Simulation summary

Formula & System & Method & Calculated energy band gap [eV] \\
\hline
spinel GeSi$_2$N$_4$ & 5 GPa & PBEsol+D3(BJ) & 3.28 \\